Computed values

- (100) CoNi2Al3 surface [Cmmm, orthorhombic], t_film = 8.1 Å: PBE mean density of states in a window of roughly ±0.2 eV centred on EF 0.443 states/eV per atom
- (110) MnCo2Ge surface [Fm-3m, cubic], t_film = 4.0 Å: PBEsol mean density of states in a window of roughly ±0.2 eV centred on EF 1.069 states/eV per atom, spin polarization near EF 6.07 %, highest spin magnetic moment among all atomic sites 3.309 Bohr magnetons
- α-AuTi3 [Pm-3m]: r2SCAN mean density of states in a window of roughly ±0.2 eV centred on EF 1.466 states/eV per atom
- (100) NiPdGe2 surface [Pmn2_1, orthorhombic], t_film = 8.8 Å: PBE mean density of states in a window of roughly ±0.2 eV centred on EF 0.499 states/eV per atom
- AgIn [C2/m], (100) surface, 11.9 Å film: r2SCAN mean density of states in a window of roughly ±0.2 eV centred on EF 0.316 states/eV per atom
- (010) FeB4 surface [Pnnm, orthorhombic], t_film = 10.5 Å: PBEsol mean density of states in a window of roughly ±0.2 eV centred on EF 0.309 states/eV per atom
- PtNiAl2 [Pmn2_1, orthorhombic]: PBEsol mean density of states in a window of roughly ±0.2 eV centred on EF 0.355 states/eV per atom
- (101) C16 Zr2Ni surface, t_film = 8.2 Å: PBE mean density of states in a window of roughly ±0.2 eV centred on EF 1.268 states/eV per atom
- Nb, slab cut parallel to the (001) plane, ca. 12 Å thick, outermost niobium exchanged for titanium: PBEsol mean density of states in a window of roughly ±0.2 eV centred on EF 1.303 states/eV per atom
- (111) L12 La3In surface, t_film = 8.8 Å: PBE mean density of states in a window of roughly ±0.2 eV centred on EF 1.398 states/eV per atom
- IrCoNiSi6 [I4mm], (100) surface, 3.9 Å film: r2SCAN mean density of states in a window of roughly ±0.2 eV centred on EF 0.383 states/eV per atom
- (100) TiTaGe2Si2 surface [C2, monoclinic], t_film = 10.6 Å: LDA mean density of states in a window of roughly ±0.2 eV centred on EF 0.505 states/eV per atom
- (010) HfZrTiN3 surface [Imm2, orthorhombic], t_film = 6.7 Å: PBEsol mean density of states in a window of roughly ±0.2 eV centred on EF 0.349 states/eV per atom
- Ru2B3 [P63/mmc], (10-10) surface, 10.0 Å film: PBEsol mean density of states in a window of roughly ±0.2 eV centred on EF 0.330 states/eV per atom
- HfSnSe4 [P2/m, monoclinic], ultrathin sheet, 2-layer stack: PBE mean density of states in a window of roughly ±0.2 eV centred on EF 0.216 states/eV per atom
- (10-10) CoNi2Si6 surface [P-3m1, trigonal], t_film = 13.2 Å: revPBE (remark: doubtful) mean density of states in a window of roughly ±0.2 eV centred on EF 0.316 states/eV per atom